{"formula": "Ag2BiAsO6", "sg": "No. 5", "case": "[100] axis strained uniaxially by -1.2%", "xc": "LDA", "energy relative to the unstrained cell [meV/atom]": 0.837, "uniaxial stress, positive in tension [GPa]": -1.674}
{"formula": "Zr5Nb3Pd2", "sg": "No. 38", "xc": "HSE06", "remark": "doubtful: it relaxed to a cell whose proportions differ from the given one's by over 8%", "density of states within about 0.4 eV of the Fermi level [states/eV per atom]": 0.728, "energy of mixing from Nb4Pd and Zr4Pd in the Fmmm structure [meV/atom]": 92.94}
{"formula": "MoPtS2Se2", "sg": "P-6m2", "xc": "rVV10", "lowest optical phonon at the zone centre (negative if imaginary) [cm⁻¹]": 20.67}
{"formula": "GeSi2", "sg": "No. 74", "case": "pressurized to 4 GPa", "xc": "PBEsol", "calculated band gap [eV]": 0.3}
{"formula": "Pt4Pd3Si", "sg": "No. 139", "xc": "r2SCAN", "remark": "without LO-TO splitting", "highest zone-center phonon [cm⁻¹]": 250}
{"formula": "Au3Ga", "sg": "No. 221", "xc": "HSE03", "calculated band gap [eV]": 0.0}
{"formula": "VCoSb", "sg": "No. 216", "case": "pressurized to 2.5 GPa", "xc": "PBEsol+SOC", "density of states within about 0.2 eV of the Fermi level [states/eV per atom]": 1.258, "largest spin moment on one atom [μB]": 1.079, "largest orbital moment on one atom, in size [μB]": 0.015}
{"formula": "Pt4S2SeOTe4", "sg": "Cm", "xc": "optPBE-vdW", "volume [Å³ per atom]": 22}
{"formula": "HgZnSe2", "sg": "Cm", "case": "at 2 GPa", "xc": "r2SCAN", "longest distance from Hg to its first shell of neighbours [Å]": 2.645, "change in volume [%]": -3.204}
{"formula": "AcAgOTe", "sg": "No. 129", "xc": "PBEsol", "hole mass (harmonic mean over directions) [m_e]": 0.311, "shear modulus (Hill average) [GPa]": 31.14, "Young's modulus (Hill average) [GPa]": 80.75, "elastic constant C11 [GPa]": 131.2, "elastic constant C12 [GPa]": 46.52}
{"formula": "Ca2MgAsClI2", "sg": "No. 6", "xc": "BEEF-vdW", "formation energy [eV per atom]": -1.4}
{"formula": "Ga4NPAs2", "sg": "No. 38", "xc": "HSE06", "density of states within about 0.2 eV of the Fermi level [states/eV per atom]": 0.041}
{"formula": "HfZrO4", "sg": "Cmmm", "xc": "r2SCAN", "elastic Debye temperature [K]": 541.6}
{"formula": "ScCo3B", "sg": "No. 221", "xc": "MACE-MPA-0 (machine-learned potential)", "longitudinal speed of sound in a polycrystal [km/s]": 6.520, "transverse speed of sound in a polycrystal [km/s]": 3.526, "elastic Debye temperature [K]": 517.4}
{"formula": "KH2I", "sg": "No. 59", "xc": "r²SCAN+D3(BJ)", "formation energy [eV per atom]": -0.9}
{"formula": "Cu3Ga", "sg": "I4/mmm", "xc": "r2SCAN", "volume [Å³ per atom]": 12}